Computed values

## 3R-NbSe2
GGA-PBEsol results
density of states within about 0.2 eV of the Fermi level: 0.843 states/eV per atom
mean Fermi velocity: 2.724 10⁵ m/s

## NbVP2 [Imm2], (010)-oriented surface, 9.9 Å thin film
GGA-PBE results
density of states within about 0.2 eV of the Fermi level: 0.699 states/eV per atom

## Ni3Sn [P63/mmc], (0001)-oriented surface, 8.4 Å thin film
LDA results
remark: doubtful
density of states within about 0.2 eV of the Fermi level: 0.857 states/eV per atom

## rock-salt HfC, (001)-oriented surface, 11.6 Å thin film
WC+SOC results
density of states within about 0.2 eV of the Fermi level: 0.156 states/eV per atom